Computed values

Within rev-vdW-DF2, Cu3Fe3SSe5 (space group P3m1) (+2% biaxial strain in the (0001) plane) is found to have a relative change in the (0001) interplanar spacing of -1.729 %. Bi2Sb2SeTe5 (space group R3m) (-0.75% (0001) biaxial strain) was studied in PBE+D3(BJ), where its relative change in the (0001) interplanar spacing equals 0.808 %.